hexagonal La<sub>3</sub>MgAlSe<sub>7</sub> (space group P6<sub>3</sub>, No. 173) by r2SCAN+rVV10 → electron density-of-states effective mass 1.5 m0, effective conduction band density of states (300 K) 4.7e+19 per cm³, energy offset of the second conduction band from the first 0.17 eV, hole effective mass 1.1 m0, valence-band density-of-states effective mass 1.8 m0, effective density of states in the valence band at room temperature 6e+19 per cm³